Task: estimate the PET-OMat-S (machine-learned potential) result for LiInCl2 (No. 123).
Answer: volume per atom 22.9 Å³ per atom

Q: What does PBE+U give for K3NaMnO4 (No. 15)?
A: The ΔHf is -1.60 eV per atom.

Q: What does PET-OMAD-S (machine-learned potential) give for LiInSe2 (P4/mmm)?
A: The volume per atom is 21.0 Å³ per atom.

Task: estimate the DFT (PBEsol) result for KCuMnS2 (No. 119).
Answer: total magnetic moment per atom 1.00 μ_B/atom

Task: estimate the PBE+D3(BJ) result for beta-GaS (P63/mmc).
Answer: frequency of the lowest Γ-point optical mode (negative values denote imaginary frequencies) 22.40 cm-1

Q: What does DFT (PBEsol) give for ordered Hg0.5Zn0.5S0.5Se0.5 (No. 156) (-0.5% biaxial strain in the (11-20) plane)?
A: The unit-cell edge length a is 4.014 Å, the cell length c is 6.751 Å, the density is 6.609 g/cm3, the mean NN distance is 2.434 Å, the shortest S–neighbor distance in the first coordination shell is 2.402 Å and the longest S–neighbour distance in the first coordination sphere is 2.500 Å.

Task: estimate the DFT (PBEsol) result for rhombohedral Ba2BiTaO6.
Answer: relative total energy (Fm-3m phase taken as zero) -24.10 meV per atom

Q: What does PBE+U give for rutile-type palladium difluoride?
A: The DOS(EF) is 0.784 states/eV per atom.

Q: What does DFT (PBEsol) give for ordered GaAs0.5P0.5 (No. 8) (-1% uniaxial strain along [001])?
A: The me* is 0.15 m0.

Q: What does PET-MAD-S 1.6 (machine-learned potential) give for zinc silicon nitride (No. 156)?
A: The compression modulus is 185 GPa.

Task: estimate the PET-OMat-S (machine-learned potential) result for PtPdSi2 (No. 26).
Answer: volume per atom 15.2 Å³ per atom

Task: estimate the PBE+D3(BJ) result for Al2SeS (R3m) (at 1.5 GPa).
Answer: me* 0.44 m0

Q: What does MACE-MPA-0 (machine-learned potential) give for Ti2Zr2MoC5 (No. 160) (+1.5% biaxial strain in the (0001) plane)?
A: The volume per atom is 11.7 Å³ per atom.

Task: estimate the rigid-ion Morse (force field) result for ilmenite nickel titanium oxide (No. 148) (-1.2% uniaxial strain along [1-100]).
Answer: E_strain 1.282 meV per atom and σ_uniaxial (tensile > 0) -3.312 GPa

Q: What does DFT (PBE) give for Ge3Sc2Se3Te3 (No. 12) (+1.6% uniaxial strain along [001])?
A: The E_strain is 1.349 meV per atom and the σ_uniaxial (tensile > 0) is 1.030 GPa.

Task: estimate the Stillinger-Weber (force field) result for ordered Cd0.5Hg0.5Se (No. 156).
Answer: second-order elastic constant C44 22.25 GPa, Poisson's ratio (Hill) 0.297, polycrystalline P-wave velocity 3.492 km/s, transverse acoustic velocity vT in polycrystalline form 1.875 km/s and Debye temperature from elastic constants 205.5 K

Q: What does rev-vdW-DF2 give for ordered Ge2.5Sn0.5N4 (No. 82)?
A: The volume per atom is 12.3 Å³ per atom.

Task: estimate the DFT (PBEsol) result for Pt3Zn3Sn2 (No. 25) (+1% biaxial strain in the (010) plane).
Answer: unit-cell edge length a 4.128 Å, lattice parameter b 5.668 Å, cell length c 5.801 Å, density 12.47 g/cm3, mean NN distance 2.642 Å and shortest Sn–neighbor distance in the first coordination shell 2.785 Å

Q: What does DFT-LDA give for TaMoSe4 (No. 10)?
A: The volume per atom is 20.0 Å³ per atom.

Task: estimate the PBE0 result for ordered Mg0.5Hg0.5Se0.75Te0.25 (No. 156).
Answer: calculated smallest direct gap 1.440 eV

Task: estimate the DFT (PBE) result for Pt2GeSi (P21/c).
Answer: volume per atom 16.1 Å³ per atom

Task: estimate the DFT (PBE) result for ordered CsAuBr2.5Cl0.5 (No. 42) (+1.5% biaxial strain in the (001) plane).
Answer: unit-cell edge length a 11.29 Å, lattice parameter b 11.94 Å, cell length c 11.09 Å, density 4.863 g/cm3, mean NN distance 2.753 Å and shortest Cs–neighbor distance in the first coordination shell 3.987 Å

Q: What does r2SCAN meta-GGA give for ZnAl2O4 spinel (Fd-3m)?
A: The ΔHf is -2.95 eV per atom.
As measured, ZnAl2O4 (Fd-3m) has a formation enthalpy of -2071 kJ/mol (298 K).

Q: What does DFT (PBEsol) give for Ni (Fm-3m)?
A: The average DOS within approximately ±0.2 eV of the Fermi level is 1.650 states/eV per atom, the avg. Fermi velocity vF is 2.855 10⁵ m/s, the spin polarization P close to the Fermi level is -79.51 %, the G_VRH is 107.5 GPa, the Young's modulus E in the Hill approximation is 278.6 GPa and the second-order elastic constant C11 is 315.4 GPa.
Experiment gives it a shear modulus of 76 GPa (typical value), a Young's modulus of 200 GPa (fcc) and a C11 of 247 GPa (fcc).

Q: What does RPBE+D3 give for La2Au4AgGa (No. 166)?
A: The calculated bandgap is 0.00 eV.

Task: estimate the DFT (PBE) result for ScTi3N4 (Pm-3m) (+2% biaxial strain in the (001) plane, other dimensions held).
Answer: average DOS within approximately ±0.2 eV of the Fermi level 0.410 states/eV per atom, E_strain 15.05 meV per atom and ⟨σ∥⟩ (tension positive) 11.50 GPa

Task: estimate the PBE+U result for BiFe3F12 (Im-3m).
Answer: maximum site-projected spin moment 4.440 Bohr magnetons

Q: What does PW91 give for W2GeSi3 (Amm2) (+1.6% biaxial strain in the (001) plane, other dimensions held)?
A: The average DOS within approximately ±0.2 eV of the Fermi level is 0.123 states/eV per atom.

Task: estimate the DFT (PBEsol) result for fcc elemental tin.
Answer: average DOS within approximately ±0.2 eV of the Fermi level 0.536 states/eV per atom

Task: estimate the r2SCAN+D3(BJ) result for In2SbAs (F-43m) (remark: doubtful: it includes the strain energy of another functional's geometry).
Answer: ΔHf -0.26 eV per atom

Q: What does DFT (PBEsol) give for GeSiCSn (P3m1) (at 16 GPa)?
A: The calculated bandgap is 0.00 eV.

Task: estimate the PBE+D3(BJ) result for Sb2S3 (R-3m) (-1% biaxial strain in the (0001) plane).
Answer: unit-cell edge length a 3.840 Å, cell length c 27.45 Å, density 4.828 g/cm3, mean NN distance 2.696 Å, shortest Sb–neighbor distance in the first coordination shell 2.655 Å and longest Sb–neighbour distance in the first coordination sphere 2.861 Å
Measurements on unstrained Sb2S3 (orthorhombic, Pnma) find a density of 4.6 g/cm³.